DFT results

Calculations on V substituting for Si at the Si core of a 90° Shockley partial in SiC (F-43m) (Burgers vector 1/6⟨112⟩, line along ⟨110⟩, glide plane (111), core structure: glide set, with the double-period reconstruction, one defect per 12.3 Å of line) with r2SCAN yield a d_NN(V) at the dislocation core, q = 0 of 1.98 Å, a Löwdin atomic charge of V at the dislocation core (defect charge state 0) of 1.14 e, a Hirshfeld-projected atomic moment of vanadium at the dislocation core for defect charge 0 of 0.96 μB, a distance from the dislocation core center to the most stable site, q = 0 of 1.9 Å and a Voronoi excess volume, before segregation, of its most favourable core site at charge 0 of 9.2 %.